Calculated properties

monoclinic BiTeSe (20-1) in C2/m, No. 12, terminated by Se over Te, from the bulk band edges; r²SCAN+rVV10; E_vac − E_CBM: 4.72 eV